Simulation summary

Calculations on Ti3Nb2Mn5 (P4/nmm) with r2SCAN yield an enthalpy of formation of -0.07 eV atom⁻¹.
Calculations on VAl₃O₇ (R3m, rhombohedral) with DD-r2SCANH yield a theoretical band gap E_g of 6.36 eV.
Calculations on Sc2Ga3N5 (Pmn21) with r2SCAN yield a theoretical min. direct gap of 1.75 eV.
Calculations on Li24Zr6O19(O2)5 (Cm) with r2SCAN+rVV10 yield an atomic volume of 9.4 Å^3/atom.